{"compound": "bare GaN (112̄0) surface", "system": "reaction C3H8(g) → CH(CH3)2* + H* (dissociative adsorption; CH(CH3)2 goes to the Ga atom and H to the N atom) at two bonded surface atoms (bare Ga and bare N), in-plane supercell area of 1.14 nm²", "method": "r²SCAN+rVV10", "change in the cell's outward dipole (at the transition state, from the surface before the step) [e Å]": 0.12, "change in the cell's outward dipole (with the products adsorbed, from the surface before the step) [e Å]": 0.08}
{"compound": "AlTiN₂", "space_group": "I4₁/amd, tetragonal", "system": "migration of the He interstitial, at the highest saddle for diffusion along [001], He next to 2 Al and 2 Ti and 3 N", "method": "r²SCAN", "Bader charge of He [e]": -0.13, "Bader volume of He [Å³]": 3.3}
{"compound": "amorphous InGaZnO4 with 6.9 OH per nm²", "system": "reaction OH* + HCOOH → O2CH* + H2O (surface group's replacement), 1.16 nm² cell", "method": "r²SCAN+rVV10", "remark": "one patch of a glass that a learned potential made", "highest occupied level of the slab (before the step, relative to vacuum) [eV]": -5.86, "lowest unoccupied level of the slab (before the step, relative to vacuum) [eV]": -3.99, "highest occupied level of the slab (after the step, with any gaseous product gone, relative to vacuum) [eV]": -5.68, "lowest unoccupied level of the slab (after the step, with any gaseous product gone, relative to vacuum) [eV]": -3.86}
{"compound": "monoclinic hafnium(IV) oxide", "space_group": "P2₁/c, monoclinic", "system": "Ta-Zr pair (Ta_{Hf}–Zr_{Hf}), charge -1, spin 1, about C1 symmetry, nucleus: O with 2 Hf at 2.00 to 2.08 Å and 1 Ta at 2.12 Å, 2.12 Å from the atom with the most spin", "method": "HSE", "isotropic ¹⁷O hyperfine coupling a [MHz]": 3.49, "axial ¹⁷O hyperfine coupling b (A∥ = a + 2b) [MHz]": -1.72, "quadrupole coupling eQVzz/h of ¹⁷O [MHz]": -1.63, "field-gradient asymmetry η": 0.59, "net spin on the atom (in its Voronoi cell) [electrons]": 0.081, "net s spin on the atom (in its PAW sphere) [electrons]": -0.001}